Computed values

DD-RSH-CAM predicts that Zn on Li's site in ferroelectric LiTaO3 (R3c) (remark: this method missed its lab check) has an ε(+/0) − Ev of 6.17 eV and an Ec − ε(+/0) of 0.46 eV.
PBEsol on HSE06 geometries predicts that a nitrogen substitutional in Si (charge 0, spin 1/2, about C3v symmetry, nucleus: N with 3 Si at 1.84 Å, part of the defect, 3.14 Å from the atom with the most spin) has a ¹⁴N isotropic hyperfine coupling constant of 40.6 MHz, a ¹⁴N anisotropic hyperfine constant b (A∥ = a + 2b) of 1.35 MHz, a ¹⁴N quadrupole coupling constant e²qQ/h of -2.67 MHz and a net unpaired spin inside the atomic Voronoi polyhedron of 0.061 electrons.
DD-r²SCAN predicts that a scandium-for-hafnium substitution in m-HfO2 (spin-polarized, total moment 1 μB at charge state 0 and 0 μB at charge state -1) (remark: the same atoms are lower as another defect; the host also self-traps holes; from an extrapolated curve; such barriers missed their lab check, and real ones can be far lower) has a classical barrier for hole capture at charge state -1 (configuration-coordinate diagram) of 0.00 eV and a Marcus barrier for valence-band hole capture by the -1 charge state of 0.01 eV.
r²SCAN molecular dynamics predicts that one impact of a neutral 25 eV H atom on rearranged form of amorphous SiO2 with F (incident along the normal, aimed at a point 0.1 Å from the highest Si atom, on a line that passes 0.89 Å from F 0.8 Å above the top and 0.10 Å from Si 0.4 Å below the top, slab at 0 K, depths below the host's highest atom, negative above it) (remark: one trajectory, not a mean; a learned potential made the glass) has a rise in potential energy 0.1 fs into the simulation of -0.01 eV, a rise in potential energy 1 fs into the simulation of 0.03 eV, a rise in potential energy 2 fs into the simulation of 0.33 eV, a rise in potential energy 2.9 fs into the simulation of 1.65 eV, a rise in potential energy 3.8 fs into the simulation of 4.57 eV and a rise in potential energy 4.9 fs into the simulation of 13.30 eV.
DD-PBE0 predicts that substitutional N at the O site in a-InGaZnO with In:Ga:Zn = 4:1:1 (O site, originally CN = 4 with r(O–In) = 2.12, 2.15, 2.17, 2.20 Å) (remark: a learned potential made the glass; not checked against measurements, and a related check on crystals missed; one site in one model) has a reaction energy ΔE for V_O (charge 0) + ½N2 → filled site (charge -1) with EF at the conduction band minimum (negative if favourable) of 0.17 eV and a reaction energy ΔE for V_O (charge +2) + ½N2 → filled site (charge -1) with EF at the conduction band minimum (negative if favourable) of 0.85 eV.
PBEsol ΔSCF on r²SCAN+rVV10 geometries gives a C atom (in C10H9Ru; bonded to H, 2 C and Ru; one of 9 alike) of reacted RuCp2 (split into C10H9Ru (on Co) and H (on Co)) on bare Co(0001) (coverage 1.19 per nm²) (remark: its lab check passed, but had no case like this; other products may be lower; the hole is probably overscreened in this small cell; a charge-transfer final state, so the main line may lie higher) a C 1s core-electron binding energy (CEBE) from EF on a scale anchored to one measured line of 285.03 eV.
HSE06 on r²SCAN+rVV10 geometries predicts that polar orthorhombic (Pca21) HfO2 with Sr on 6.25% of the cation sites and compensating vacancies on 3.12% of the O sites, with the dopants filling adjacent cation planes in turn, normal to the polar phase's b axis (stress-free, Hf30Sr2O62 cell, lowest unconstrained path found for polarization reversal in 32 formula units) (remark: not checked against measurements; may be too low) has an activation barrier for ferroelectric switching of 40.4 meV per formula unit.
r²SCAN+rVV10 gives H2 adsorbed on a full inhibitor layer of pyrrole (bound by pyrrole + OH* → C4H4N* + H2O; 2.7 per nm²) on amorphous Al2O3 with 7.2×10¹⁴ OH/cm² (slab cell with a surface area of 1.11 nm²) (remark: this method missed its lab check on layers' densities and losses; one patch of a glass that a learned potential made; the slab has a lower form) a molecular adsorption energy (negative if bound) of -0.12 eV.
RPBE on rescaled rev-vdW-DF2 geometries gives platinum replacing one molybdenum atom 0.1 Å below the tetragonal MoSi2(110) surface terminated by molybdenum and silicon (remark: the same calculation in rev-vdW-DF2 missed its lab check on pure metals) a substitution energy of Pt for Mo relative to bulk Pt and bulk Mo of -1.22 eV and an E_seg (vs. equivalent site 4.6 Å deep, negative when this site is preferred) of -3.07 eV.
RPBE//rev-vdW-DF2 gives CH3CH2CH3(ads) → CH3CH2CH2(ads) + H(ads) on NiSi(111) with mixed Ni/Si termination (remark: the reactant is unbound in this method, so this means little) a transition-state energy relative to the adsorbed reactant of 1.30 eV.
rev-vdW-DF2 predicts that the reaction CH3C(CH)CHC(CH2)CH3* + O* → CH3C(CH)CHC(CH)CH3* + OH* on Ru(10-15) (remark: this method missed its lab check) has an ETS − EIS, with the reactants adsorbed separately as the initial state of 1.48 eV.
PBE0-D3(BJ) on r²SCAN+rVV10 geometries predicts that the reaction Si-O + H2 → Si-H + H-O of one molecule with one Si-O bond in HfSiO4 in the amorphous state (site selected as typical, Si–O distance 1.62 Å, first shell of 4 O for the attacked Si and 2 Si for the leaving O, Si–O–Si = 133°) (remark: a learned potential made the glass) has a theoretical HOMO–LUMO gap at Γ of the initial molecule-free cell of 6.57 eV, a theoretical Eg (supercell, Γ, pre-reaction complex) of 6.58 eV, a theoretical zone-center band gap of the transition-state supercell of 5.94 eV and a theoretical Eg (supercell, Γ, product state) of 6.50 eV.
r²SCAN-D4//ωB97X-D3(BJ) predicts that dissociative ionization of gaseous Ge(CF3) by electron impact yielding Ge⁺ + CF3 + 2 e⁻ (remark: not checked against measurements) has a thermochemical onset at 0 K of 10.41 eV.
r²SCAN + a Boltzmann size-effect model gives LuOs2 (P63/mmc) ((0001) top surface, current along [11-20], single crystal with fully diffuse surfaces) (remark: not checked against measurements; its bulk resistivity comes from a calculation that missed its lab check; the mean free path is too short for Boltzmann transport to be reliable) a square-wire resistivity at 295 K and 5 nm linewidth of 146 μΩ·cm, a square-wire resistivity at 295 K and 10 nm linewidth of 131 μΩ·cm and a square-wire resistivity at 295 K and 20 nm linewidth of 123 μΩ·cm.
r²SCAN + T-matrix and Boltzmann transport gives a platinum-for-aluminum substitution in AlN (charge q = 0, 2S = 3, direction-averaged) (remark: this method missed its lab check; leaves out scattering by the defect's spin or reorientation) a critical defect concentration for a 10% drop in κL at 300 K of 2.1e+18 cm^-3 and a critical defect concentration for a 50% drop in κL at 300 K of 4.6e+19 cm^-3.
HSE06 hybrid DFT gives an N dangling bond (backed by three Ga) with O in place of the N near the interface of Al2O3 on GaN(0001) (in the GaN, 1.3 Å away from interface 2 with Al2O3, nitrogen face (000-1)) (remark: one site in one model; shallow levels aren't counted) a charge state stable throughout the band gap of GaN of 0.00 e.
r²SCAN + a Boltzmann size-effect model gives RhB (P63/mmc) ((10-10) top surface, current in that plane and perpendicular to [-12-10], single crystal with fully diffuse surfaces) (remark: not checked against measurements; its bulk resistivity comes from a calculation that missed its lab check) a square-wire resistivity at 295 K and 5 nm linewidth of 23.9 μΩ·cm, a square-wire resistivity at 295 K and 10 nm linewidth of 15.1 μΩ·cm and a square-wire resistivity at 295 K and 20 nm linewidth of 10.4 μΩ·cm.
transition-state theory on r²SCAN+rVV10 predicts that one Xe atom in amorphous silicon oxycarbide with 9% C and no H (modelled as Si42C10O64) (at one cell's bottleneck, in a ring of 12 Si, 1 C and 11 O atoms, centred 2.75 Å from the nearest atom of the undisturbed glass, closest contact Xe to O 2.95 Å) (remark: not checked against measurements; the glass is a bond-switching model; may hold only below about 10^3 Pa; the top is approximate, as no saddle converged; uncertain by an order of magnitude or more; a real film may be far more permeable) has a base-10 logarithm of the gas permeability of that cell in mol/(m·s·Pa) at 25 °C in the dilute limit of -20.1.
harmonic transition-state theory on RPBE//rev-vdW-DF2 gives the reaction Ir(Me-amd)(CO)2* → Ir(CH3NC(CH3)NCH2)(CO)2* + H* on Al/Ir-terminated IrAl(110) (Me-amd: N,N'-dimethylacetamidinate) a decadic logarithm of the forward rate coefficient in s⁻¹ at 200 °C of 9.7, a decadic logarithm of the forward rate coefficient in s⁻¹ at 300 °C of 10.5, a decadic logarithm of the forward rate coefficient in s⁻¹ at 400 °C of 11.0, a log10 kb (s⁻¹ per site, unit coverages) at 300 °C of 7.1 and a log10 of the fraction of gas-phase collisions with the surface that lead to reaction at 300 °C of -3.0.
r²SCAN+rVV10 predicts that the reaction SiH4(g) + NH2* → NH(SiH3)* + H2(g) (exchange with a surface group; the two bonds swap partners) at a surface Ga atom on H-passivated GaN(0001), except at the reaction site (75% H coverage of the top-layer atoms, H bonded to a neighbouring Ga, lateral cell area 1.05 nm²) (remark: the surface rearranged as it relaxed) has a zero-point vibrational energy (ZPVE) correction to the adsorption energy of the reactant before it reacts of 0.05 eV and a ΔZPE of reaction (separated reactants → separated products) of -0.19 eV.
B2GP-PLYP-D3(BJ)//ωB97X-D3(BJ) gives the gas-phase dissociation InMeEt → InEt + CH3 (remark: not checked against measurements) an energy required to break the bond at T = 0 K of 1.05 eV.
rev-vdW-DF2 on r²SCAN+rVV10 geometries predicts that the reaction Si-CH3 + H2O → Si-OH + CH4 of one molecule with one Si-CH3 bond in OSG network (SiCOH) of composition Si30C10O55H30 with a third as many CH3 groups as silicon atoms (one representative site, d(Si–C) = 1.83 Å, attacked Si bound to 3 O + 1 C, leaving C to 3 H + 1 Si, ∠Si–C–X = 110°, 111°, 111°) (remark: barely checked against measurements; the glass is a bond-switching model; probably about 0.2 eV too low, to judge by coupled cluster on molecules) has a saddle-point energy (isolated molecule + pristine glass taken as zero) of 1.67 eV and an activation energy relative to the molecule's lowest-energy state next to the bond of 2.13 eV.
CCSD(T)//ωB97X-D3(BJ) gives the gas-phase dissociation BH2(tBu) → BH(tBu) + H (remark: not checked against measurements) an energy required to break the bond at T = 0 K of 4.45 eV.
scalar-relativistic CCSD(T) predicts that a two-atom system of uncharged Cd and Os in free space (unrestricted formalism, lowest electronic state obtained) (remark: unlike r2SCAN's) has a net number of unpaired spins at a separation of 0.9 Å of 0.00 and a net number of unpaired spins at a separation of 1.6 Å of 0.00.
transition-state theory on RPBE//r²SCAN+rVV10 predicts that the reaction Si2Cl6 → SiCl3* + SiCl3* (dissociative adsorption; SiCl3 = trichlorosilyl) on bare β-Si3N4(0001) (1.50 nm² cell) (remark: r2SCAN+rVV10 missed its lab check on barriers) has a log10 of the rate constant (s⁻¹) for reaction from the adsorbed state at 100 °C of -7.3, a log10 of the rate constant (s⁻¹) for reaction from the adsorbed state at 200 °C of -2.9, a log10 of the rate constant (s⁻¹) for reaction from the adsorbed state at 300 °C of -0.1 and a log10 of the rate constant (s⁻¹) for reaction from the adsorbed state at 400 °C of 1.9.
ωB97X-D3(BJ) predicts that the gas-phase silylation TS for SiH2Cl2 + Si2H6 → SiH3SiH2Cl + SiH3Cl (singlet pathway) has a bond-forming Si···Cl distance of 2.50 Å and a BO_Mayer(Si–Cl) of the forming bond of 0.45.
ωB97X-D3(BJ) predicts that gaseous CF3CH=CHF⁻ (doublet, anion of: (E)-1,3,3,3-tetrafluoropropene) (remark: the ion is at best metastable) has a length of the shortest C-F bond of 1.374 Å, a longest C–F bond distance of 1.426 Å, a carbon–hydrogen bond length of 1.089 Å, a minimum C-C bond length of 1.412 Å and a d_max(C–C bond) of 1.436 Å.
r²SCAN-D4//PBE0-D3(BJ) predicts that the gas-phase reaction WOCl4(PH3) → WOCl4 + PH3 (remark: this method missed its lab check) has a bond dissociation enthalpy, ΔH_298 of 38.5 kJ/mol.
optB88-vdW//rev-vdW-DF2 predicts that AlH(Me-amd) adsorbed on the Cu(111) surface (Me-amd: N,N'-dimethylacetamidinate) (remark: the same calculation in rev-vdW-DF2 missed its lab check) has a formation energy taking Al(s), CH4(g), NH3(g) and H2(g) as the reference states of 2.16 eV.
CCSD(T)//ωB97X-D3(BJ) gives the gas-phase electron-impact dissociative ionization e + GaH(NH2) → GaH⁺ + NH2 + 2e (remark: not checked against measurements) a thermochemical onset at 0 K of 10.66 eV.
rev-vdW-DF2 gives the reaction Ir(EtCp)(cod)* → Ir(EtCp)* + cod* on Ir(211) (cod: 1,5-cyclooctadiene) (remark: the barrier may be far too high, as the path may not begin at the reactant's lowest pose; the saddle is mainly another motion than the bond's breaking) an Ir–C distance in the transition state, breaking bond of 2.23 Å, a magnitude of the imaginary vibrational wavenumber at the saddle point, slab kept rigid of 149 1/cm, a net adsorbate charge at the transition state from Bader analysis of 0.44 e and a ΔE_ZPE‡ for the forward reaction of -0.01 eV.
LC-ωPBE-D3(BJ)/SMD//B3LYP-D4 gives the aqueous cleavage of the Si-Si bond of SiH2(OH)-SiH2BH3⁻ (a cluster model of boron-doped silicon) by OH⁻ (3 further explicit waters, etchant at 1 mol/L, associative path) (remark: this method missed its lab check; continuum solvation is poor at so high a charge; B3LYP-D4 and ωB97M-V disagree, so the saddle may be misplaced) a ΔG‡ at 25 °C (maximum rise in G from the reactants or any prior minimum) of 107.3 kJ/mol and a log10 of the pseudo-first-order Eyring rate constant per bond in s⁻¹ at 25 °C and 1 mol/L etchant of -6.0.